Calculated properties

unimolecular gas-phase decomposition of Cr(CO)4(PH3) to Cr(CO)3(PH3) + CO by r2SCAN-D4//ωB97X-D3(BJ) (remark: not checked against measurements) -> BDE at 0 K 1.94 eV
gas-phase dissociation LaPhCl2 → LaCl2 + Ph by ωB97M-V//ωB97X-D3(BJ) (remark: not checked against measurements) -> BDE at 0 K 3.48 eV
gas-phase dissociation ScEt3 → ScEt2 + C2H5 by CCSD(T)//ωB97X-D3(BJ) (remark: not checked against measurements) -> BDE at 0 K 3.07 eV
gas-phase dissociation Ge(OEt)2 → Ge(OEt) + OEt by CCSD(T)//ωB97X-D3(BJ) (remark: not checked against measurements; a structure keeps a stray imaginary mode) -> BDE at 0 K 4.04 eV